DFT results

BaWS4 (I4_1/a, tetragonal) by r2SCAN => E_f -1.25 eV atom⁻¹
CoPd2Ni3As3 (Amm2) by PET-OMat-S (machine-learned potential) => E_f -0.26 eV atom⁻¹
Ca4MgTe3S2 (Imm2, orthorhombic) by MS-PBEl => E_f -1.67 eV atom⁻¹
Zr2InB2 (Cmmm, orthorhombic) by r2SCAN => E_f -0.74 eV atom⁻¹
NiCu6Zn (P4/mmm, tetragonal) by r2SCAN => E_f -0.03 eV atom⁻¹
CaPt3Al2 (P6/mmm, hexagonal) by r2SCAN => E_f -1.12 eV atom⁻¹
Cs2Y2MgZnSe6 (Amm2, orthorhombic) by LDA (remark: doubtful: it includes the strain energy of another functional's geometry) => E_f -1.50 eV atom⁻¹
RuPt4 (I4/m, tetragonal) by PBEsol => E_f 0.00 eV atom⁻¹
KNaO6At2 (R3) by r²SCAN+D4 (remark: doubtful: it includes the strain energy of another functional's geometry) => E_f -1.13 eV atom⁻¹
NaAlSe2O8 (C2/m, monoclinic) by rMS-RPBEl => E_f -1.20 eV atom⁻¹
CsRb2InCl6 (R3, rhombohedral) by HSE06 => E_f -1.79 eV atom⁻¹
MgGe2HgTe4 (P2/m, monoclinic) by vdW-DF3-opt1 (remark: doubtful: it includes the strain energy of another functional's geometry) => E_f -0.25 eV atom⁻¹
Rh2SnPb3 (Pn-3m, cubic) by r²SCAN-L => E_f -0.12 eV atom⁻¹
CdIn2SeTe3 (P1) by MS0 => E_f -0.43 eV atom⁻¹
ScHfIrPd (F-43m, cubic) by PBEsol => E_f -0.89 eV atom⁻¹
Bi2InSe4Cl (C2/m) by r2SCAN (remark: doubtful: it relaxed to a cell whose proportions differ from the given one's by over 8%) => E_f -0.64 eV atom⁻¹
TaNiCo (P63/mmc) by MACE-MPA-0 (machine-learned potential) => E_f -0.22 eV atom⁻¹
CsK2Na2H5 (C2/m, monoclinic) by PBEsol => E_f -0.16 eV atom⁻¹
Ca2CoPt3 (R-3m) by PBEsol (remark: not the ground state) => E_f -0.70 eV atom⁻¹
SrZn3S4 (P4/mmm, tetragonal) by r²SCAN+D3(BJ) => E_f -1.04 eV atom⁻¹
Y2Zr2PbSb (Imma, orthorhombic) by r2SCAN => E_f -0.78 eV atom⁻¹
KLa2FeO6 (R-3, rhombohedral) by r2SCAN => E_f -2.54 eV atom⁻¹
LaCu4In (F-43m, cubic) by HSE06 (remark: doubtful: it includes the strain energy of another functional's geometry) => E_f -0.28 eV atom⁻¹
BaSc2AgZn (I4mm) by r²SCAN+D3(BJ)+SOC => E_f -0.03 eV atom⁻¹